Calculated properties

Compound, Space group, Case, Theory, Remark, Result
Ti diffusion along the coincidence interface of Cu(111) with N-terminated WC-type TaN(0001), -, "matched at 4:3 surface cells, rotated by 30°, TaN strained by -0.6% and -0.6%", DFT (r2SCAN), this method missed its lab check; an idealized interface; may depend on the cell's width, ΔE for moving the solute from its most stable bulk Cu site to the segregation site (negative = downhill) -3.12 eV
h-BN, P63/mmc, "vacancy of N, net spin 1 μB at charge 0 and 0 μB at charge -1", HSE06 + one-dimensional multiphonon theory, "such values missed their lab check badly, and real capture can be far faster", "electron-capture cross section of the 0 charge state at 300 K, direct multiphonon process 9.5e-17 cm²; electron-capture cross section of the 0 charge state at 150 K, direct multiphonon process 1e-16 cm²; electron-capture cross section of the 0 charge state at 450 K, direct multiphonon process 1e-16 cm²; direct multiphonon rate coefficient for electron capture at T = 300 K into the defect with initial charge q = 0 1e-09 cm³/s; E_a of the electron capture cross section around 300 K, defect initially in charge state 0 0.00 eV"